As3 Cl3 S2 Se1 (space group P1), P1 site ordering, fraction of unlike pairs = 53% / rev-vdW-DF2 (remark: doubtful: it includes the strain energy of another functional's geometry) / energy of formation -0.46 eV/atom